DFT results

1. In2Al3Sb2As3 [R3m]: LAK orientationally averaged effective hole mass (harmonic average) 0.198 mₑ
2. In2AlAs3 [Cc], -1% (010) biaxial strain: DFT-PBEsol orientationally averaged effective hole mass (harmonic average) 0.085 mₑ, strain energy 1.992 meV/atom, average of the two in-plane principal stresses (tension taken as positive) -1.209 GPa
3. In3AlGa2Se6, isolated sheet: GLLB-SC orientationally averaged effective hole mass (harmonic average) 0.358 mₑ
4. YSc2AlN4 [I4/mmm], ε_[100] = +1%, uniaxial: DFT-PBEsol (remark: doubtful: the gap is so narrow that the bands may be inverted) orientationally averaged effective hole mass (harmonic average) 0.379 mₑ